Computed values

Calculations on Cd2FeClBr5 [P3m1] (-2.25% biaxial strain in the (0001) plane) with HSE06 yield a largest spin moment on one atom of 3.681 μB.

With r²SCAN, we obtain for LiCrSnO4 [Imma] a largest spin moment on one atom of 2.910 μB.

With PBEsol, we obtain for FeAl2O4 [Fd-3m] a largest spin moment on one atom of 3.156 μB.

With LDA, we obtain for CuIn2GeO6 [P-6m2] (+1.5% biaxial strain in the (11-20) plane) a largest spin moment on one atom of 0.579 μB, an energy relative to the unstrained cell of 2.465 meV/atom and a mean in-plane stress, positive in tension of 2.611 GPa.

Calculations on K2MnF4 [I4/mmm] with AM05 yield a largest spin moment on one atom of 4.548 μB. When K2MnF4 (I4/mmm) is measured, the ordered moment is 4.54 μB (K2NiF4 type, single crystal, for Mn, 4.2 K, neutron scattering).

With r2SCAN+rVV10, we obtain for Rb2MnTe2 [Ibam] (at 8 GPa) a largest spin moment on one atom of 4.232 μB.

Calculations on LaMn2F11 [I4/mcm] with r²SCAN yield a largest spin moment on one atom of 2.800 μB.

With LDA+U, we obtain for ordered NiHf0.5Ti0.5O3 [R3] (+1.6% biaxial strain in the (0001) plane, other dimensions held) a largest spin moment on one atom of 1.707 μB.

With r²SCAN, we obtain for K14MnNiO9 [P3] a largest spin moment on one atom of 4.390 μB.

With PBEsol, we obtain for Gd2CuO4 [I4/mmm] (-1.5% uniaxial strain along [110], other dimensions held) a largest spin moment on one atom of 6.771 μB, an energy relative to the unstrained cell of 3.515 meV/atom and a uniaxial stress, positive in tension of -5.547 GPa.

Calculations on LiAgMnF6 [P-3] with PBE+U yield a largest spin moment on one atom of 3.040 μB.

Calculations on monoclinic MnSb2S4 [C2/m] (-0.75% biaxial strain in the (001) plane) with r²SCAN yield a largest spin moment on one atom of 4.385 μB.